Within HSE06-D3(BJ)//r2SCAN+rVV10, the reaction N-H* + butanal → N-(butanal·H)* on AlN(0001) fully covered by NH<sub>2</sub> and NH<sub>3</sub> in a 3:1 ratio, one per top Al site (1.00 nm² cell) (remark: not checked against measurements; the polar slab has an unscreened field) is found to have an adsorbed-product state energy with respect to the isolated reactants of -0.05 eV.

the reaction SiCl2I* → SiCl2* + I* on Si-terminated ZrSi2(021) (axes c < a < b) was studied in rev-vdW-DF2 (remark: not checked against measurements), where its reaction energy relative to isolated adsorbed species, without coadsorbate interactions equals -0.91 eV.

Within r2SCAN meta-GGA, InP:Ge (F-43m, N_Ge = 6.1×10²⁰ cm⁻³, 3.12% of In sites) (periodic array of neutral dopants, at the undoped r2SCAN+rVV10 lattice, no spin-orbit coupling) (remark: not checked against measurements; its carriers are neither clearly free nor bound) is found to have a CB velocity ratio (doped/undoped, corrected for zone folding, at the E<sub>F</sub> expected for 1 e⁻ per dopant) of 0.95, a spectral weight of the unfolded conduction band at the hypothetical E<sub>F</sub> for n = N<sub>dopant</sub> of 87 %, a Ge-projected weight of the conduction band at the E<sub>F</sub> expected for one electron per dopant of 4.4 % and a pre-doping CB weight on the replaced atom at E<sub>F</sub> for 1 e⁻ per dopant of 1.9 %.

wurtzite-structure AlN with 16.7% of its cation sites occupied by In ((0001) film at +2% biaxial strain, one quasi-random Al40In8N48 cell) was studied in r2SCAN+rVV10, where its effective CN of Al equals 4.0, its average bond length of Al equals 1.919 Å, its effective CN of In equals 4.0, its average bond length of In equals 2.135 Å, its effective CN of N equals 3.8 and its average bond length of N equals 1.937 Å.

polar o-Hf<sub>0.5</sub>Zr<sub>0.5</sub>O<sub>2</sub> with 6.25% of the cations replaced by Ce ((001) film at 0% biaxial strain, one quasi-random Hf15Zr15Ce2O64 cell, single domain, axis 1 the long one and 3 along the polarization as counted from fluorite) was studied in DFT (PBEsol) (remark: not checked against measurements), where its elastic stiffness coefficient c11 (Voigt notation) equals 365 GPa, its elastic stiffness coefficient c22 (Voigt notation) equals 380 GPa, its elastic stiffness coefficient c33 (Voigt notation) equals 370 GPa, its elastic stiffness coefficient c23 (Voigt notation) equals 131 GPa, its elastic stiffness coefficient c13 (Voigt notation) equals 117 GPa and its elastic stiffness coefficient c12 (Voigt notation) equals 149 GPa.

F atom loss from gaseous CF<sub>3</sub>CO to form CF<sub>2</sub>CO (parent molecule: trifluoroacetyl radical) was studied in CCSD(T)//ωB97X-D3(BJ) (remark: not checked against measurements), where its bond cleavage energy at 0 K equals 3.85 eV.

Within HSE06 + one-dimensional multiphonon theory, H<sub>i</sub> in 4H-silicon carbide [P6<sub>3</sub>mc, #186] (net spin 0 μB at charge +1 and 1 μB at charge 0) (remark: one charge is never the lowest (negative U); one vibration describes it poorly; such values missed their lab check badly, and real capture can be far faster) is found to have a hole capture cross-section σ<sub>p</sub> at 300 K via direct multiphonon emission, defect charge q = 0 before capture of 1.3e-16 cm², a hole capture cross-section σ<sub>p</sub> at 150 K via direct multiphonon emission, defect charge q = 0 before capture of 1.7e-16 cm², a hole capture cross-section σ<sub>p</sub> at 450 K via direct multiphonon emission, defect charge q = 0 before capture of 1.1e-16 cm², a nonradiative hole capture coefficient at 300 K, direct multiphonon emission, for a centre initially in charge state 0 of 1.1e-09 cm³/s and an activation energy of the hole capture cross section near 300 K for charge state 0 of -0.01 eV.

An O atom (bonded to 1 In and 2 Ga; 2.64 Å from the defect) at an O vacancy (charge 0; the missing O was bonded to 2 In and 1 Ga; nearest metals Ga at 1.7 Å, In at 2.0 Å, In at 2.5 Å, Zn at 2.9 Å and In at 3.0 Å) in non-crystalline InGaZnO<sub>4</sub> formed by cooling at 270 kelvin per picosecond was studied in r2SCAN meta-GGA (remark: such values missed their lab check; a learned potential made the glass), where its ¹⁷O quadrupole coupling C_Q (eQV_zz/h) equals 5.01 MHz and its EFG tensor asymmetry equals 0.42.

Br⁺ fragment ion production via e⁻ + InFBr → InF + Br⁺ + 2e⁻ in the gas phase was studied in B2GP-PLYP-D3(BJ)//ωB97X-D3(BJ) (remark: not checked against measurements), where its thermodynamic threshold (T = 0 K) equals 12.89 eV.

Within PBE0-D3(BJ)//ωB97X-D3(BJ), the gas-phase dissociation AsMe2Ph → AsMePh + CH3 (remark: not checked against measurements) is found to have a bond cleavage energy at 0 K of 2.58 eV.

the HF adsorbate on Mo(111) was studied in rev-vdW-DF2 (remark: this method missed its lab check on binding energies), where its ΔG<sub>ads</sub> (harmonic approximation, 200 °C, 10 Pa) equals 0.44 eV, its ΔG<sub>ads</sub> (harmonic approximation, 300 °C, 10 Pa) equals 0.65 eV and its ΔG<sub>ads</sub> (harmonic approximation, 400 °C, 10 Pa) equals 0.85 eV.

Within optB88-vdW//r2SCAN+rVV10, the reaction C5H7O2* + H* → Hacac at a full inhibitor layer of acetylacetone (enol) (bound by Hacac + OH* → C5H7O2* + H2O; 2.0 per nm²) on amorphous TiO<sub>2</sub> with 4.1 OH/nm² (1.46 nm² cell) (remark: r2SCAN+rVV10 missed its lab check on layers' densities and losses; a higher saddle may lie on the way; one patch of a glass that a learned potential made) is found to have an energy barrier to reaction of 0.34 eV.

A Zn atom (bonded to 4 O; 3.25 Å from the defect) at an O vacancy holding one H (charge +1; as H on metal; the missing O was bonded to 1 In, 1 Ga and 1 Zn; nearest metals Zn at 1.8 Å, In at 2.2 Å, Ga at 2.7 Å, Zn at 3.3 Å and Zn at 3.7 Å) in amorphous In-Ga-Zn oxide (In:Ga:Zn = 1:3:2) was studied in LAK on r2SCAN geometries (remark: such values missed their lab check; a learned potential made the glass), where its C_Q(⁶⁷Zn) equals 15.6 MHz.

C trapped at a vacancy of Ta in hexagonal tantalum nitride [P-6m2, #187] (C next to 1 N, host N displaced off the lattice sites, including the vacancy's formation, C taken from diamond, removed Ta referred to the pure element) was studied in r2SCAN+rVV10 on rescaled r2SCAN geometries (remark: not checked against measurements), where its solution energy E<sub>sol</sub> excluding zero-point energy equals 6.85 eV.

Within optB88-vdW//r2SCAN+rVV10, the reaction PhCOOH → C7H5O2* + H* (by O-H scission, opening one of the surface's Si-O bonds; PhCOOH = benzoic acid) on amorphous SiO2 with 4.1 OH per nm² (1.45 nm² cell) (remark: r2SCAN+rVV10 missed its lab check on barriers; one patch of a glass that a learned potential made; the slab has a lower form) is found to have an activation barrier from the adsorbed state of 1.27 eV and a transition-state energy relative to the separated reactants of -0.36 eV.

Within r2SCAN+rVV10, the band of the symmetric Si-Cl stretch of Cl bonded to Si (mixed with the Si-Si stretch of SiH bonded to two Cl and Si; one mode per cell) at the reacting site after the step SiH2Cl2(g) → SiHCl2* + H* (at the two atoms of one dimer (bare Si and bare Si)) on clean Si0.5Ge0.5(001)-2×1 (2.5 nm² cell) (remark: not checked against measurements; this method's intensities are noisy on Si and Ge, and weak ones by twofold or more; the product may have lower forms) is found to have an infrared intensity per cell for polarization perpendicular to the surface of 21 km/mol.